First-principles data

Formula  Space group  Case  Theory  Remark  ΔV_rel (q = +1, E_F = E_V) [Å3]  Relaxation volume of the defect with charge +1, electron chemical potential at the CBM [Å3]  Linear strain dependence of the formation energy under in-plane biaxial tension on (001), defect charge +1, Fermi level pinned at the valence band edge [meV/%]  Formation energy change per unit tensile strain under [100] uniaxial stress, q = +1, E_F at the valence band maximum [meV/%]
InGaZnO4  P2/m  Pt on Ga's site, with its cations ordered, in its lowest form at each charge  hybrid DFT (HSE06)  not checked against measurements  7.3  11.0  -23  56